DFT results

Task: estimate the DFT-PBE result for Ni6 Si2 Y3 (No. 229) (uniaxial ε_[111] = +2.4%, ε⊥ = 0) (remark: doubtful).
Answer: longitudinal stress in uniaxial tension (+) or compression (−) 4.815 GPa

Task: estimate the DFT-r2SCAN result for Bi2 La1 Li1 (No. 129) (+0.75% [110] uniaxial strain).
Answer: longitudinal stress in uniaxial tension (+) or compression (−) 0.680 GPa